{"compound": "Ta2W3Al2", "space_group": "R-3m", "method": "PET-OMat-S (machine-learned potential)", "remark": "without LO-TO splitting", "highest zone-center phonon [cm-1]": 307}
{"compound": "cubic AuPbSb", "space_group": "#216", "method": "OFR2", "volume [Å³/atom]": 27}
{"compound": "tetragonal CoNiAgAl3", "space_group": "#99", "method": "SCAN", "density of states within about 0.4 eV of the Fermi level [states/eV per atom]": 0.301, "spin polarisation near the Fermi level [%]": 8.44, "largest spin moment on one atom [μB]": 0.787}
{"compound": "rhombohedral Co2PtAl4", "space_group": "#160", "system": "R3m order with 75% unlike pairs", "method": "PBEsol", "density of states within about 0.4 eV of the Fermi level [states/eV per atom]": 0.454, "energy relative to the R-3m order with 100% unlike pairs [meV/atom]": -18.60}
{"compound": "CaGa2Te4", "space_group": "P-42m", "method": "HSEsol", "onset of strong absorption (10 per μm) [eV]": 2.821, "reflectance at 589 nm [%]": 23.68, "refractive index at 589 nm": 2.881, "extinction coefficient at 589 nm": 0.195, "refractive index at 193 nm": 1.812, "extinction coefficient at 193 nm": 1.814}
{"compound": "Sn2SSe", "system": "sheet", "method": "PBEsol", "electron affinity [eV]": 3.4}
{"compound": "monoclinic In5GaSe6", "space_group": "#8", "system": "-1% biaxial strain in the (001) plane", "method": "rev-vdW-DF2", "calculated band gap [eV]": 0.4}
{"compound": "tetragonal ScCoC", "space_group": "#131", "system": "spins alternating (001) planes", "method": "WC", "remark": "doubtful", "largest spin moment on one atom [μB]": 0.000}